compound & space group & case & functional & remark & formation energy from the elements [eV/atom] \\
\hline
Ti2HfVO8 & Pm & - & GGA-PBE & - & -2.97 \\
SnCdZnO$_{4}$ & Pmc2$_{1}$, #26 & - & MACE-MPA-0 (machine-learned potential) & - & -1.52 \\
SnHfSe$_{2}$Te$_{2}$ & Pm, #6 & two-dimensional structure, 1 layer & PBE+D3(BJ) & - & -0.52 \\
Cu$_{2}$Ni & Immm, #71 & - & PET-OMat-S (machine-learned potential) & - & 0.02 \\
NiMo & P4/mmm, #123 & - & SevenNet-0 (machine-learned potential) & doubtful: it relaxed to a cell whose proportions differ from the given one's by over 8% & -0.06 \\
PtHfS$_{2}$Se$_{2}$ & Imm2, #44 & - & r²SCAN & doubtful: it includes the strain energy of another functional's geometry & -0.98 \\
ScCd3 & P63/mmc & - & optB88-vdW & doubtful: it includes the strain energy of another functional's geometry & -0.27 \\
ReMo$_{3}$S$_{5}$Se$_{3}$ & Pm, #6 & - & rev-vdW-DF2 & - & -0.74 \\
WCSe & Pmn21 & - & PBE+D3(BJ) & - & 0.46 \\
Ta$_{3}$CN$_{2}$ & Amm2, #38 & - & PET-OMat-S (machine-learned potential) & - & -0.91 \\
ordered WS$_{1.5}$Te$_{0.5}$ & Pmn2$_{1}$, #31 & - & LDA & doubtful: it includes the strain energy of another functional's geometry & -0.80 \\
SnSSe & Imma, #74 & - & r²SCAN & - & -0.45 \\
Zr3Cu4Pb2 & P-62m & - & GGA-PBE & doubtful: it includes the strain energy of another functional's geometry & -0.08 \\
ZrTi3N4 & C2/m & - & r2SCAN+D3(BJ) & doubtful: it includes the strain energy of another functional's geometry & -1.98 \\
ZnHgCdTe$_{3}$ & Imm2, #44 & - & GGA-PBE & - & -0.35 \\
CdCaAg$_{4}$N$_{2}$I$_{2}$ & I4/mmm, #139 & - & PET-OMAD-S (machine-learned potential) & - & -0.01 \\